DFT results

Task: estimate the r²SCAN result for a defect pair of arsenic-site oxygen and gallium-site silicon in ZB GaAs (charge +2, Cs symmetry, atom: the defect's O, with 1 Si and 1 Ga as neighbours).
Answer: Si-O-Ga angle 135 °